Task: estimate the PBEsol+U result for ScAuO2 (R-3m).
Answer: single-crystal elastic constant C13 121.8 GPa, single-crystal elastic constant C33 393.9 GPa, single-crystal elastic constant C44 16.33 GPa, ν (Hill average) 0.375, polycrystalline longitudinal sound velocity 5.036 km s⁻¹ and v_t (polycrystal) 2.253 km s⁻¹

Q: What does DFT (PBEsol) give for HfPt₂Au (#139)?
A: The single-crystal elastic constant C13 is 184.3 GPa, the single-crystal elastic constant C33 is 341.6 GPa, the single-crystal elastic constant C44 is 116.4 GPa, the ν (Hill average) is 0.318, the polycrystalline longitudinal sound velocity is 4.287 km s⁻¹ and the v_t (polycrystal) is 2.215 km s⁻¹.

Task: estimate the DFT (PBEsol) result for LuGaAl2Se6 (R3m).
Answer: single-crystal elastic constant C13 10.51 GPa, single-crystal elastic constant C33 33.38 GPa, single-crystal elastic constant C44 8.01 GPa, ν (Hill average) 0.266, polycrystalline longitudinal sound velocity 3.199 km s⁻¹ and v_t (polycrystal) 1.807 km s⁻¹

Q: What does DFT (PBEsol) give for YPtAs (#187)?
A: The single-crystal elastic constant C13 is 68.69 GPa, the single-crystal elastic constant C33 is 129.5 GPa, the single-crystal elastic constant C44 is 49.48 GPa, the polarization-averaged intraband plasma energy is 4.184 eV, the intraband plasma energy for polarisation parallel to the basal plane is 3.826 eV and the free-carrier plasma energy in the c direction is 4.823 eV.

Task: estimate the DFT (PBEsol) result for KRhSe₂ (#160).
Answer: single-crystal elastic constant C13 34.74 GPa, single-crystal elastic constant C33 76.53 GPa, single-crystal elastic constant C44 25.19 GPa, ν (Hill average) 0.285, polycrystalline longitudinal sound velocity 4.185 km s⁻¹ and v_t (polycrystal) 2.295 km s⁻¹

Q: What does DFT (PBEsol) give for ZrPdAg₂ (#139)?
A: The single-crystal elastic constant C13 is 121.7 GPa, the single-crystal elastic constant C33 is 189.3 GPa, the single-crystal elastic constant C44 is 75.22 GPa, the polarization-averaged intraband plasma energy is 3.884 eV, the intraband plasma energy for polarisation parallel to the basal plane is 4.474 eV and the free-carrier plasma energy in the c direction is 2.282 eV.

Q: What does DFT (PBEsol) give for TiIr₂Ga (#139)?
A: The single-crystal elastic constant C13 is 195.4 GPa, the single-crystal elastic constant C33 is 372.4 GPa, the single-crystal elastic constant C44 is 118.8 GPa, the polarization-averaged intraband plasma energy is 5.189 eV, the intraband plasma energy for polarisation parallel to the basal plane is 2.357 eV and the free-carrier plasma energy in the c direction is 8.346 eV.

Q: What does DFT (PBEsol) give for Zr₂InMg (#123)?
A: The single-crystal elastic constant C13 is 65.44 GPa, the single-crystal elastic constant C33 is 104.2 GPa, the single-crystal elastic constant C44 is 70.49 GPa, the polarization-averaged intraband plasma energy is 4.035 eV, the intraband plasma energy for polarisation parallel to the basal plane is 4.609 eV and the free-carrier plasma energy in the c direction is 2.523 eV.

Task: estimate the DFT (PBEsol) result for Rb₄GaI₅ (#79).
Answer: single-crystal elastic constant C13 3.30 GPa, single-crystal elastic constant C33 24.61 GPa, single-crystal elastic constant C44 2.66 GPa, ν (Hill average) 0.298, polycrystalline longitudinal sound velocity 2.205 km s⁻¹ and v_t (polycrystal) 1.183 km s⁻¹

Task: estimate the DFT (PBEsol) result for Zr₂AuZn (#123).
Answer: single-crystal elastic constant C13 123.4 GPa, single-crystal elastic constant C33 165.6 GPa, single-crystal elastic constant C44 67.94 GPa and ν (Hill average) 0.378

Task: estimate the DFT (PBEsol) result for LaLuCu₂O₂Te₂ (#99).
Answer: single-crystal elastic constant C13 56.73 GPa, single-crystal elastic constant C33 96.68 GPa, single-crystal elastic constant C44 8.40 GPa and ν (Hill average) 0.374

Q: What does DFT (PBEsol) give for SrAg₂S₂ (#164)?
A: The single-crystal elastic constant C13 is 44.80 GPa, the single-crystal elastic constant C33 is 102.7 GPa, the single-crystal elastic constant C44 is 22.46 GPa, the ν (Hill average) is 0.323, the polycrystalline longitudinal sound velocity is 4.205 km s⁻¹ and the v_t (polycrystal) is 2.151 km s⁻¹.

Q: What does DFT (PBEsol) give for RbCu₃Se₂ (#164)?
A: The single-crystal elastic constant C13 is 13.96 GPa, the single-crystal elastic constant C33 is 17.83 GPa, the single-crystal elastic constant C44 is 16.88 GPa, the ν (Hill average) is 0.263, the polycrystalline longitudinal sound velocity is 2.673 km s⁻¹ and the v_t (polycrystal) is 1.516 km s⁻¹.

Q: What does HSE06 hybrid DFT give for Pd₂AuAl (#123)?
A: The single-crystal elastic constant C13 is 142.3 GPa, the single-crystal elastic constant C33 is 193.2 GPa, the single-crystal elastic constant C44 is 74.76 GPa, the ν (Hill average) is 0.361, the polycrystalline longitudinal sound velocity is 4.310 km s⁻¹ and the v_t (polycrystal) is 2.007 km s⁻¹.

Q: What does optPBE-vdW give for YTeH (P63/mmc)?
A: The single-crystal elastic constant C13 is 33.84 GPa, the single-crystal elastic constant C33 is 140.5 GPa, the single-crystal elastic constant C44 is 58.16 GPa, the ν (Hill average) is 0.191, the polycrystalline longitudinal sound velocity is 4.785 km s⁻¹ and the v_t (polycrystal) is 2.957 km s⁻¹.

Task: estimate the GFN1-xTB (tight binding) result for GaB₃N₃P (#160).
Answer: single-crystal elastic constant C13 97.24 GPa, single-crystal elastic constant C33 541.5 GPa, single-crystal elastic constant C44 112.5 GPa, ν (Hill average) 0.242, polycrystalline longitudinal sound velocity 9.594 km s⁻¹ and v_t (polycrystal) 5.598 km s⁻¹

Q: What does DFT (PBEsol) give for IrNi₂Ag (#166)?
A: The single-crystal elastic constant C13 is 125.1 GPa, the single-crystal elastic constant C33 is 348.7 GPa, the single-crystal elastic constant C44 is 71.10 GPa, the ν (Hill average) is 0.312, the polycrystalline longitudinal sound velocity is 5.065 km s⁻¹ and the v_t (polycrystal) is 2.648 km s⁻¹.

Q: What does DFT (PBEsol) give for Ca₂SbI (#166)?
A: The single-crystal elastic constant C13 is 17.25 GPa, the single-crystal elastic constant C33 is 39.74 GPa, the single-crystal elastic constant C44 is 16.38 GPa, the ν (Hill average) is 0.256, the polycrystalline longitudinal sound velocity is 3.485 km s⁻¹ and the v_t (polycrystal) is 1.997 km s⁻¹.

Task: estimate the DFT (PBEsol) result for Au₃VS₃Se (#160).
Answer: single-crystal elastic constant C13 31.57 GPa, single-crystal elastic constant C33 57.85 GPa, single-crystal elastic constant C44 22.32 GPa, ν (Hill average) 0.307, polycrystalline longitudinal sound velocity 3.093 km s⁻¹ and v_t (polycrystal) 1.631 km s⁻¹

Task: estimate the DFT (PBEsol) result for CsZnP (#187).
Answer: single-crystal elastic constant C13 9.76 GPa, single-crystal elastic constant C33 63.08 GPa, single-crystal elastic constant C44 15.45 GPa, ν (Hill average) 0.232, polycrystalline longitudinal sound velocity 3.940 km s⁻¹ and v_t (polycrystal) 2.327 km s⁻¹

Task: estimate the DFT (PBEsol) result for AuAlSe₂ (#84).
Answer: single-crystal elastic constant C13 7.58 GPa, single-crystal elastic constant C33 57.49 GPa, single-crystal elastic constant C44 4.69 GPa, ν (Hill average) 0.289, polycrystalline longitudinal sound velocity 2.012 km s⁻¹ and v_t (polycrystal) 1.095 km s⁻¹

Task: estimate the vdW-DF2 result for HfPtPd₂ (#123).
Answer: single-crystal elastic constant C13 109.7 GPa, single-crystal elastic constant C33 215.4 GPa, single-crystal elastic constant C44 69.39 GPa, ν (Hill average) 0.322, polycrystalline longitudinal sound velocity 4.119 km s⁻¹ and v_t (polycrystal) 2.111 km s⁻¹

Q: What does DFT (PBEsol) give for AuRhO₂ (#194)?
A: The single-crystal elastic constant C13 is 165.6 GPa, the single-crystal elastic constant C33 is 376.6 GPa, the single-crystal elastic constant C44 is 32.61 GPa, the ν (Hill average) is 0.381, the polycrystalline longitudinal sound velocity is 4.844 km s⁻¹ and the v_t (polycrystal) is 2.124 km s⁻¹.

Q: What does rev-vdW-DF2 give for Al5PAs4 (I-4m2)?
A: The single-crystal elastic constant C13 is 51.55 GPa, the single-crystal elastic constant C33 is 108.2 GPa, the single-crystal elastic constant C44 is 53.92 GPa, the ν (Hill average) is 0.253, the hardness (Vickers, empirical estimate) is 6.311 GPa and the polycrystalline longitudinal sound velocity is 6.125 km s⁻¹.

Q: What does DFT (PBEsol) give for VMn₃In₂C₂ (#156)?
A: The single-crystal elastic constant C13 is 100.3 GPa, the single-crystal elastic constant C33 is 260.5 GPa, the single-crystal elastic constant C44 is 94.52 GPa, the max. atomic spin moment m_s is 2.062 μ_B, the ν (Hill average) is 0.253 and the polycrystalline longitudinal sound velocity is 5.937 km s⁻¹.

Q: What does DFT (PBEsol) give for NaBeAs (P-6m2)?
A: The single-crystal elastic constant C13 is 4.29 GPa, the single-crystal elastic constant C33 is 63.55 GPa, the single-crystal elastic constant C44 is 10.41 GPa and the ν (Hill average) is 0.240.

Q: What does DFT (PBEsol) give for SrAgSCl (#129)?
A: The single-crystal elastic constant C13 is 36.35 GPa, the single-crystal elastic constant C33 is 66.91 GPa and the single-crystal elastic constant C44 is 18.10 GPa.

Q: What does vdW-DF2 give for CaHgO₂ (#194)?
A: The single-crystal elastic constant C13 is 45.37 GPa, the single-crystal elastic constant C33 is 223.6 GPa, the single-crystal elastic constant C44 is 5.14 GPa and the ν (Hill average) is 0.374.

Task: estimate the DFT (PBEsol) result for Tl2PbGeBr6 (R3).
Answer: single-crystal elastic constant C13 19.81 GPa, single-crystal elastic constant C33 23.37 GPa, single-crystal elastic constant C44 10.40 GPa, ν (Hill average) 0.379, polycrystalline longitudinal sound velocity 2.346 km s⁻¹ and v_t (polycrystal) 1.035 km s⁻¹

Task: estimate the DFT (PBEsol) result for ZrRuSi₂ (#166).
Answer: single-crystal elastic constant C13 99.82 GPa, single-crystal elastic constant C33 243.0 GPa, single-crystal elastic constant C44 82.32 GPa, polarization-averaged intraband plasma energy 4.263 eV, intraband plasma energy for polarisation parallel to the basal plane 4.484 eV and free-carrier plasma energy in the c direction 3.783 eV

Task: estimate the rVV10 result for CdSnS₂ (#186).
Answer: single-crystal elastic constant C13 22.60 GPa, single-crystal elastic constant C33 79.38 GPa, single-crystal elastic constant C44 6.16 GPa, ν (Hill average) 0.383, polycrystalline longitudinal sound velocity 3.336 km s⁻¹ and v_t (polycrystal) 1.454 km s⁻¹

Q: What does DFT (PBEsol) give for RbAlSi (#187)?
A: The single-crystal elastic constant C13 is 4.62 GPa, the single-crystal elastic constant C33 is 45.90 GPa, the single-crystal elastic constant C44 is 12.13 GPa, the ν (Hill average) is 0.224, the polycrystalline longitudinal sound velocity is 4.926 km s⁻¹ and the v_t (polycrystal) is 2.937 km s⁻¹.